DFT results

crystal	symmetry	case	functional	remark	result
reaction Al(CH3CH(CH2)CH3)2(Me-amd)* → Al(CH3CH(CH2)CH3)(Me-amd)* + CH3CH(CH2)CH3* on Al/Cu-terminated θ-CuAl2(101)	-	Me-amd: N,N'-dimethylacetamidinate	optB88-vdW//rev-vdW-DF2	the same calculation in rev-vdW-DF2 missed its lab check	activation barrier from the adsorbed reactant 0.39 eV; energy of the transition state relative to the gas-phase reactant -1.34 eV
carbon-doped InAlP2 (P-4m2) containing 6.8×10²⁰ cm⁻³ of substitutional C_Al (6.25% of that sublattice)	-	ordered alloy, periodic array of neutral dopants, at the undoped r2SCAN lattice, site symmetry m, no spin-orbit coupling	TASK on r2SCAN geometries	not checked against measurements; another form is close in energy, and other methods may prefer it	computed mean energy of the lowest majority-spin impurity band in the gap (above the valence band edge) 0.46 eV; computed bottom of the lowest majority-spin impurity band in the gap (above the valence band edge) 0.34 eV; computed top of the lowest majority-spin impurity band in the gap (above the valence band edge) 0.55 eV; filling of the lowest majority-spin impurity band in the gap 100 %; share on C of the lowest majority-spin impurity band in the gap 32 %; share on C's neighbors of the lowest majority-spin impurity band in the gap 26 %
amorphous Si3N4 surface terminated with 4.3 NH2 and 4.3 NH groups per nm²	-	band of the antisymmetric N-H stretch of hydrogen-bonded NH2 bonded to Si (one mode per cell) at the reacting site before the step N-H* + HfCl4 → N-HfCl3* + HCl, 1.2 nm² cell	PBEsol	one small patch, and a learned potential made the glass	mean length of the stretching bonds 1.019 Å
hydroxylated hexagonal La2O3(0001), with 10.0 OH per nm²	-	band of the antisymmetric La-O stretch of OH bonded to three La (mixed with the bend of OH bonded to three La; 2 modes per cell) at the reacting site after the step O-H* + MoO2Cl2 → O-MoO2Cl* + HCl, 1.2 nm² cell	rev-vdW-DF2	not checked against measurements; one of several forms of this termination; the product may have lower forms; less sure, as it couples to atoms that were held	infrared intensity (per cell, field normal to the surface) 1.2 km/mol
tetragonal MoSi2	#139	Sc solute, rich limits set by the pure elements or spontaneous vacancies, ignoring other compounds	optB86b-vdW on r2SCAN geometries	the same calculation in r2SCAN missed its lab check; may not be converged with the cell's size; this route is in doubt	equilibrium activation energy of diffusion by Mo vacancies, from its most stable site (Mo-rich) 10.51 eV; equilibrium activation energy of diffusion by Mo vacancies, from its most stable site (Si-rich) 7.95 eV
scandium-containing Σ = 3 (111)[1-10] symmetrical tilt (coherent twin) boundary in face-centred cubic Cu	-	substituting for Cu, 6.02 solute atoms per nm²	r2SCAN + Landauer transport	this method missed its lab check on pure metals' clean boundaries; the solute hardly binds there; the solute's site lies off the boundary plane; may not be converged	specific resistance added to the clean boundary's 0.407 fΩ m²; specific resistance 0.432 fΩ m²; mean electron reflection probability 32.5 %; Landauer conductance per area 0.7525 ×10¹⁵ S/m²
interstitial O near the interface of SiO2 on the polar faces of GaN	-	5.1 Å into the GaN from interface 2, the N face, (000-1), of GaN against SiO2, bonded to 4 Ga at charge +2, bonded to 3 Ga at charge -2	r2SCAN	one site in one model; one charge is only metastable; the same calculation in HSE06 missed its lab check	transition level above valence band of GaN (0/-1) 2.70 eV
amorphous In-Ga oxide (In:Ga = 3:1)	-	O atom (bonded to 1 In and 2 Ga; 1.92 Å from the defect) at interstitial H (charge +1; as a hydroxyl; nearest metals Ga at 2.2 Å, In at 2.6 Å, In at 2.6 Å, In at 2.7 Å and In at 2.7 Å)	LAK on r2SCAN geometries	such values missed their lab check; a learned potential made the glass	quadrupole coupling C_Q of ¹⁷O 4.49 MHz
alpha-Al2O3	-	Ru incorporated on the Al sublattice, charge +2, spin 3/2, about C3 symmetry, nucleus: Al with 6 O at 1.84 to 1.96 Å, 3.33 Å from the atom with the most spin, mean of 3 alike	DD-PBE0 on HSE06 geometries	-	quadrupole coupling eQVzz/h of ²⁷Al -2.37 MHz; net spin on the atom (in its Voronoi cell) 0.004 electrons
hydroxylated (-111) surface of monoclinic HfO2 with 2.3 terminal OH/nm² and 2.3 bridging OH/nm²	-	band of the Hf-O stretch of OH bonded to two Hf (mixed with the bend of OH bonded to two Hf; antisymmetric Hf-O stretch of O bonded to four Hf; the lower in wavenumber of 2 such; one mode per cell) at the reacting site before the step O-H* + O-Hf(OH)3* → (O)2Hf(OH)2* + H2O (earlier: HfCl4 binds at O-H and loses Cl as HCl, then H2O replaces the grafted group's Cl with OH, releasing HCl (three times)), 1.3 nm² cell	rev-vdW-DF2	not checked against measurements; less sure, as it couples to atoms that were held	infrared intensity (per cell, field normal to the surface) 1.4 km/mol
cubic PtAl2	#225	fluorite-type structure, under a constant hydrostatic pressure of 4 GPa, in shear on (001) along [110], other stresses relaxed, stress and strain counted from the hydrostatic state	RPBE	past the first instability in r2SCAN	true shear stress (at 10.5% shear strain) 4.31 GPa; true shear stress (at 14% shear strain) 5.40 GPa; true shear stress (at 17.5% shear strain) 6.02 GPa; true shear stress (at 21% shear strain) 6.41 GPa; true shear stress (at 24.5% shear strain) 6.92 GPa; true shear stress (at 28% shear strain) 7.39 GPa
OH-terminated amorphous SiO2 (4.1 OH nm⁻²)	-	band of the Si-O stretch of OH bonded to Si (mixed with the bend of OH bonded to Si; motion of the slab's own bonds; the higher in wavenumber of 2 such; one mode per cell) at the reacting site before the step O-H* + SiMe3(NMe2) → O-SiMe2(NMe2)* + CH4, 1.5 nm² cell	PBEsol	not checked against measurements; one small patch, and a learned potential made the glass	infrared intensity (per cell, field normal to the surface) 0.0 km/mol
cubic Ga3AlP4	#215	Er incorporated on the Al sublattice, an ordered alloy, in the growth that favours it most, with chemical potentials relative to the elements of -2.61 eV for Er and -0.44 eV for Al	r2SCAN with HSE06 band edges	the defect may not keep this charge in a larger cell; the guest's 4f shell is frozen; not checked against measurements	formation energy with Fermi level at valence band top (charge +1) 2.94 eV; formation energy with Fermi level at valence band top (charge -1) 4.99 eV; formation energy with Fermi level at valence band top (charge -2) 7.74 eV
monoclinic ZrO2	P21/c	vacancy on O's site, fourfold O site, neutral, 1e20 defects/cm³, averaged over directions	PBEsol (partly with r2SCAN force constants) + T-matrix and Boltzmann transport	the same calculation in r2SCAN missed its lab check; the host's anharmonic force constants fit less well than usual; a lower structure may have been missed; this charge state may not be the stable one	reduction of the lattice thermal conductivity at 300 K 4.3 %; added thermal resistivity at 300 K 4.2 m K/kW
amorphous Ga-Zn mixed oxide with a molar Ga-to-Zn ratio of 5:1	-	Ga atom (bonded to 5 O; 2.84 Å from the defect) at interstitial H (charge +1; as a hydroxyl; nearest metals Ga at 2.4 Å, Ga at 2.4 Å, Ga at 2.8 Å, Ga at 3.0 Å and Ga at 3.1 Å)	r2SCAN	not checked against measurements; a learned potential made the glass; without the cell's charged background, about 0.2 eV higher per unit of positive charge; with the core hole its sign may differ	initial-state Ga 1s binding-energy shift (relative to its element's mean in the defect-free film) -0.03 eV; initial-state Ga 1s binding-energy shift (relative to the same atom without the defect) 0.11 eV
clean TiN(100) surface	-	surface N atom (bonded to 5 Ti, and to Si of the adsorbate; 0.1 Å above the adsorbate-free surface's top heavy atom) beside intact adsorbed SiH3Cl, coverage 0.86 per nm²	PBEsol ΔSCF on r2SCAN+rVV10 geometries	its lab check passed, but had no case like this; at best metastable, as a reacted form is lower	core-level N 1s binding energy (from the Fermi level, calibrated to one measured line) 397.44 eV; core-level N 1s binding-energy shift (relative to the substrate's own line) 0.00 eV
clean (010) surface of β-Ga2O3	-	surface Ga atom (bonded to 3 O, and to 2 F of the adsorbate; 0.1 Å above the adsorbate-free surface's top heavy atom) beside reacted MoF6 (split into F4Mo (on Ga and O) and 2 × F (on Ga)), coverage 0.73 per nm²	r2SCAN ΔSCF on r2SCAN+rVV10 geometries	its lab check passed, but had no case like this; the surface is metastable, as it has a lower form; other products may be lower	core-level Ga 2p3/2 binding-energy shift (relative to the substrate's own line) 0.97 eV; initial-state part of the Ga 2p3/2 shift (relative to the substrate's own line) 0.65 eV; final-state (screening) part of the Ga 2p3/2 shift (relative to the substrate's own line) 0.32 eV
trigonal V2N	#162	Fe incorporated on the vanadium sublattice, rich limits set by the pure elements or spontaneous vacancies, ignoring other compounds	r2SCAN	not checked against measurements	solution energy (V-rich, Fe from bulk Fe) 1.83 eV; solution energy (N-rich, Fe from bulk Fe) 0.19 eV
C	Fd-3m	B on C's site next to B on C's site, charge -1, spin 1/2, about D3d symmetry, nucleus: C with 4 C at 1.53 to 1.54 Å, 3.81 Å from the atom with the most spin, mean of 6 alike	HSE06	-	isotropic ¹³C hyperfine coupling a 4.05 MHz; axial ¹³C hyperfine coupling b (A∥ = a + 2b) 0.96 MHz; net spin on the atom (in its Voronoi cell) 0.006 electrons; net s spin on the atom (in its PAW sphere) 0.001 electrons; net p spin on the atom (in its PAW sphere) 0.003 electrons
cubic Y2O3	-	O self-interstitial adjacent to Zr incorporated on the Y sublattice, charge 0, spin 1/2, on the Y site with 6 O at a mean 2.28 Å, about C1 symmetry, nucleus: Zr with 7 O at 2.12 to 2.25 Å, part of the defect, 2.12 Å from the atom with the most spin	r2SCAN on HSE06 geometries	this charge is never the stable one; the sign means little, as η is near 1	quadrupole coupling eQVzz/h of ⁹¹Zr -18.0 MHz
an extra Mo atom in amorphous sp²-bonded BN	-	charge +1, Fermi level at mid-gap, mean over cells' lowest sites	DD-PBE0 on r2SCAN geometries	not checked against measurements; the glass is a bond-switching model; the glass settled further in some cells	solution energy (against a free Mo atom) -3.10 eV
single H adatom on the Pd(100) surface	-	-	transition-state theory on PBEsol	the same calculation in r2SCAN+rVV10 missed its lab check on barriers; only a scale, as the barrier is under 3 kT	rate per path of hopping in the easiest direction (25 °C) 3.5e+10 s⁻¹; rate per path of hopping in the easiest direction (100 °C) 8.8e+10 s⁻¹; rate per path of hopping in the easiest direction (250 °C) 2.3e+11 s⁻¹; rate per path of hopping in the easiest direction (400 °C) 3.8e+11 s⁻¹
amorphous In-Zn mixed oxide with a molar In-to-Zn ratio of 1:2	-	Zn atom (bonded to 4 O; 3.23 Å from the defect) at interstitial H (charge -1; as a hydroxyl; nearest metals Zn at 2.5 Å, Zn at 2.5 Å, In at 2.7 Å, In at 2.9 Å and Zn at 3.0 Å)	r2SCAN	not checked against measurements; a learned potential made the glass; it may ionize in a larger cell; metals trap two of the electrons, and in HSE06 such forms are almost never as stable as charge +1; includes a lasting rearrangement of the glass; without the cell's charged background, about 0.2 eV higher per unit of positive charge; with the core hole its sign may differ	initial-state Zn 1s binding-energy shift (relative to its element's mean in the defect-free film) -0.28 eV; initial-state Zn 1s binding-energy shift (relative to the same atom without the defect) -0.25 eV
the aqueous oxidation of the Si-Ge bond of Si(OH)F2-GeH3 (a cluster model of SiGe) by H2O2	-	3 further explicit waters, etchant at 1 mol/L, multistep oxidation	PBE0-D3(BJ)/SMD//B3LYP-D4	this method missed its lab check; in ωB97M-V/SMD it lies below a neighboring minimum, so is no barrier from that side	Gibbs energy of the first transition state relative to the separated reactants (Si-O forms and H transfer, 25 °C) 40.1 kJ/mol
rearranged bare-surface C54-TiSi2(001) with 23.0 F atoms per nm² adsorbed	-	reaction 1/2 F2(g) → F(surface), 1.57 nm² cell	rev-vdW-DF2//r2SCAN+rVV10	not checked against measurements; a rebuilt layer, which a real surface needn't reach; r2SCAN+rVV10's magnetism here may be an artefact	mean reaction energy (from zero up to this coverage) -4.04 eV; mean reaction energy (from 15.3 per nm² up to this coverage) -3.84 eV
one B atom on free-standing monolayer 1H-WS2 with one S vacancy in the upper face	-	-	transition-state theory on RPBE-D3(0) on r2SCAN+rVV10 geometries	not checked against measurements; bonds of the sheet break open; only between two bound sites, not for getting free; rough, by a factor of ten or more; no tunnelling	log10 of the rate of crossing the barrier through the sheet in s⁻¹ (from where it lands from above, 25 °C) -37.2; log10 of the rate of crossing the barrier through the sheet in s⁻¹ (from where it lands from above, 400 °C) -9.2
w-AlN	-	S incorporated on the N sublattice adjacent to C incorporated on the N sublattice, charge +1, spin 1/2, about Cs symmetry, nucleus: Al with 3 N at 1.88 to 1.90 Å and 1 C at 1.94 Å, 1.94 Å from the atom with the most spin, mean of 2 alike	HSE06	-	quadrupole coupling eQVzz/h of ²⁷Al -4.55 MHz; field-gradient asymmetry η 0.88; net spin on the atom (in its Voronoi cell) 0.004 electrons; net s spin on the atom (in its PAW sphere) -0.003 electrons; net p spin on the atom (in its PAW sphere) -0.004 electrons; net d spin on the atom (in its PAW sphere) 0.004 electrons
h-BN	#194	antisite N on the B sublattice adjacent to Mg incorporated on the B sublattice, at the measured lattice, charge -1	r2SCAN	-	Bader charge of B (one atom 4.1 Å from the defect's centre) 2.21 e
amorphous In-Zn mixed oxide with a molar In-to-Zn ratio of 1:5	-	O atom (bonded to 4 Zn; 3.36 Å from the defect) at an O vacancy (charge +2; the missing O was bonded to 2 In and 2 Zn; nearest metals Zn at 2.0 Å, In at 2.4 Å, Zn at 2.6 Å, In at 2.9 Å and Zn at 3.3 Å)	r2SCAN	such values missed their lab check; a learned potential made the glass	quadrupole coupling C_Q of ¹⁷O 1.89 MHz; field-gradient asymmetry η 0.33
zinc-blende AlSb	-	W incorporated on the Al sublattice, charge +1, 2 unpaired electrons, no free-carrier scattering, 1e20 defects/cm³	r2SCAN + T-matrix and Boltzmann transport	this method missed its lab check on dopants that give free carriers; leaves out scattering by the defect's spin or reorientation	lattice thermal conductivity at 300 K (with only the defect's mass change) 26.2 W/(m K)
cubic Ni	#225	free-standing wire, 0.56 nm across and running along [111],, 14 atoms per repeat	RPBE on rescaled PBEsol geometries	a lower magnetic state may have been missed	largest atomic magnetic moment 0.84 μB; lowest atomic magnetic moment (negative if opposed to the largest) 0.71 μB; net sum of the atomic magnetic moments (per 14-atom cell) 11.04 μB
W_Mg-doped MgZnO2 (Pmc21) at 12.5% site fraction, 2.6×10²¹ W/cm³	-	ordered alloy, periodic array of neutral dopants, at the undoped r2SCAN lattice, no spin-orbit coupling	TASK on r2SCAN geometries	not checked against measurements; the host is distorted throughout the cell	mean energy of the minority-spin W d level in the conduction band (above the valence band edge) 5.88 eV; bottom of the minority-spin W d level in the conduction band (above the valence band edge) 4.38 eV; top of the minority-spin W d level in the conduction band (above the valence band edge) 8.52 eV; filling of the minority-spin W d level in the conduction band 0.0 %; share on W of the minority-spin W d level in the conduction band 55 %